| Compound | Symmetry | Case | Method | Result |
|---|---|---|---|---|
| tetragonal Pb<sub>2</sub>ZrTaO<sub>6</sub> | P4/mmm | biaxial ε<sub>∥</sub> = -2.25%, (001) plane | rSCAN | density of electronic states g(E) within roughly 0.2 eV on either side of the Fermi level 0.429 states/eV per atom |
| L12 ScGa<sub>3</sub> | Pm-3m | lattice parameters set to ScAl<sub>3</sub> values | DFT-PBEsol | density of electronic states g(E) within roughly 0.2 eV on either side of the Fermi level 0.414 states/eV per atom; avg. Fermi velocity v<sub>F</sub> 6.906 10⁵ m/s |